Calculated properties

BaSr (I41/amd), (001) surface, 9.6 Å film
functional: hybrid DFT (HSE06)
work function: 2.45 eV

MoNi2 (Cmcm), (001) surface, 10.4 Å film
functional: DFT-PBEsol
work function: 5.06 eV

VSn2, (0001) film, about 7 Å thick
functional: WC
work function: 4.12 eV

YbCu2Si2, (100) slab, thickness ≈ 8 Å, Ag substituted for the outermost Cu
functional: DFT-PBEsol
work function: 4.35 eV

Y4CuZn2Ga (R-3m), (11-20) slab, slab thickness = 4.9 Å
functional: HSE03
work function: 3.34 eV

Ta4Rh5 (I4/mmm), (100) slab, slab thickness = 16.8 Å
functional: BEEF-vdW
work function: 4.56 eV

La3Si2C2 (I4/mmm), (100) slab, slab thickness = 9.5 Å
functional: vdW-DF3-opt1
work function: 3.43 eV

Rh2B (Pnnm), (001) slab, slab thickness = 6.3 Å
functional: hybrid DFT (HSE06)
work function: 4.91 eV

CaMnIrGe2 (I-4m2), (100) surface, 6.0 Å film
functional: DFT (LDA)
work function: 3.76 eV

La2Pd6Zn (P-3m1), (10-10) slab, slab thickness = 9.9 Å
functional: DFT-PBEsol
remark: doubtful
work function: 3.37 eV

YZrP2 (R-3m), (10-10) slab, slab thickness = 7.7 Å
functional: rMS-RPBEl
work function: 3.61 eV

CaIr2SiGe (P4/nmm), (100) slab, slab thickness = 8.3 Å
functional: DFT (LDA)
work function: 4.39 eV

PtPdZn4 (C2/m), (100) surface, 16.2 Å film
functional: HISS
remark: doubtful
work function: 3.88 eV

Cr2Fe (Fmmm), (010) slab, slab thickness = 9.7 Å
functional: DFT (r2SCAN)
remark: doubtful: the cells may be in different spin or electronic states, so their differences needn't come from the stated change
work function: 4.62 eV

Co3PdNi2 (P3m1), (11-20) slab, slab thickness = 3.8 Å
functional: hybrid DFT (HSE06)
work function: 4.27 eV

MnNi2Al3 (P4/mmm), (110) surface, 7.9 Å film
functional: DFT-PBEsol
work function: 4.75 eV

YMnC2 (P63/mmc), (11-20) slab, slab thickness = 6.7 Å
functional: hybrid DFT (HSE06)
remark: doubtful
work function: 2.49 eV

WMoCrC3 (P3m1), (11-20) slab, slab thickness = 4.3 Å
functional: DFT (r2SCAN)
work function: 4.39 eV

AuAg3 (C2/m), (010) slab, slab thickness = 8.6 Å
functional: DFT (r2SCAN)
work function: 4.30 eV

BaMnN3, (100) film, about 8 Å thick (on the ordered crystal's own axes), with Tc for the outermost Mn
functional: HISS
work function: 3.76 eV

In2Sb4Se4Te5, Ge substituting for Sb (site 2 of 4) in a sheet, 1 in 8
functional: DFT (r2SCAN)
remark: doubtful: the cells may differ in a second way, such as a distortion that only some of them made, so their differences needn't come from the stated change
work function: 5.21 eV

V4MoMn5 (P4/mmm), (110) surface, 6.0 Å film
functional: DFT (r2SCAN)
remark: doubtful
work function: 4.77 eV

CuInSn (F-43m), (110) slab, slab thickness = 8.9 Å
functional: GAM
remark: doubtful
work function: 4.08 eV

VTaCSe2, Br substituting for Se (next to 3 Ta) in a sheet, 12.5% Br
functional: DFT (r2SCAN)
remark: doubtful
work function: 4.52 eV